Calculated properties

compound & symmetry & system & functional & remark & work function [eV] & experimental value \\
\hline
CrB-type TaB (001) surface & - & 7.9 Å film & PBE & - & 3.62 & TaB (Cmcm): work function 2.9 eV \\
L12 MgAg3 & Pm-3m & (111) surface, 9.4 Å film & LDA & - & 4.67 & - \\
Heusler LiAg$_{2}$Sn (110) surface & - & 4.6 Å film & PBE+D2 & - & 3.87 & - \\
Au2InGa2 & P63/mmc & (0001) surface, 19.7 Å film & LDA & - & 4.35 & - \\
ordered Hf$_{0.5}$Ti$_{0.5}$Si$_{2}$ (110) surface & #22 & 4.2 Å film & PBEsol & - & 3.65 & - \\
Ag1 Zr2 (001) surface & #139 & 18.2 Å film & PBE & - & 3.72 & - \\
Nb1 P1 (110) surface & #109 & 5.8 Å film & LDA & - & 4.08 & - \\
As1 Ga1 In2 Sb2 (010) surface & #44 & 13.5 Å film & PBE & - & 4.49 & - \\
Mo1 Nb1 W1 (010) surface & #42 & 6.8 Å film & PBEsol & - & 4.77 & - \\
Mg1 Ti1 (110) surface & #221 & 14.1 Å film & PW91 & - & 3.62 & - \\
Bi2 In2 Ni3 (001) surface & #12 & 15.4 Å film & vdW-DF-C09 & - & 4.12 & - \\
C1 Nb2 (11$\bar{2}$0) surface & #164 & 7.8 Å film & PBE & - & 3.40 & - \\
IrCoSi2 & P21 & (001) surface, 13.9 Å film & LDA & - & 4.79 & - \\
Ta2CN & P3m1 & (11-20) surface, 4.8 Å film & PBEsol & - & 3.97 & - \\
N1 W1 (10$\bar{1}$0) surface & #194 & 9.8 Å film & PBE & - & 4.47 & N1 W1 (phase not stated): work function 5 eV \\
Hf1 Sn1 & - & film with its surfaces parallel to the (11$\bar{2}$0) planes, about 8 Å thick, with Be for the outermost Hf & PBE & - & 4.09 & - \\
Hf1 Se1 Te1 & - & 2D sheet, under +2% of biaxial strain in its plane & PBEsol & - & 4.78 & - \\
Se1 Ti1 (001) surface & #62 & 6.3 Å film & LDA & - & 4.23 & - \\
L10 NiCu & P4/mmm & (110) surface, 3.5 Å film & LDA & - & 5.26 & - \\
hexagonal Ni$_{3}$Sn (0001) surface & - & 6.3 Å film & PBEsol & - & 4.81 & - \\
SeS & P4/mmm & (001) surface, 8.2 Å film & LDA & - & 5.40 & - \\
As1 Cu1 N2 (110) surface & #122 & 4.8 Å film & LDA & - & 5.49 & - \\
Ir1 Sn2 (111) surface & #225 & 7.3 Å film & r2SCAN & - & 4.55 & - \\
ordered Ta$_{0.5}$Nb$_{0.5}$C (11$\bar{2}$0) surface & #187 & 9.3 Å film & PBE & - & 4.16 & - \\
Cr1 Ge1 Nb1 (10$\bar{1}$0) surface & #189 & 11.6 Å film & PBEsol & doubtful & 4.40 & - \\
ordered Ga$_{0.5}$In$_{0.5}$N (10$\bar{1}$0) surface & #166 & 4.5 Å film & PBE & - & 4.95 & - \\
Al2 Co1 Ni1 (100) surface & #4 & 9.1 Å film & PBEsol & - & 4.62 & - \\
ordered NiGe$_{0.5}$Si$_{0.5}$ (010) surface & #26 & 16.8 Å film & PBEsol & - & 4.19 & - \\
WC-type NbN (11$\bar{2}$0) surface & - & 10.3 Å film & PBE & - & 4.03 & NbN (phase not stated): work function 3.92 eV \\
B2 N1 P1 (11$\bar{2}$0) surface & #160 & 10.1 Å film & PW91 & - & 4.64 & - \\
NiAs-type CrSb & P63/mmc & (10-10) surface, 13.5 Å film & LDA & - & 4.94 & - \\
Ag2 Sr1 & - & film with its surfaces parallel to the (110) planes, about 8 Å thick, with Li for the outermost Ag & PBE & - & 2.68 & - \\